DFT results

GGA-PBEsol gives ordered Nb₂In₀.₅Ga₀.₅B (P-6m2) an electronic density of states near the Fermi level (within about 0.4 eV) of 0.328 states/eV per atom.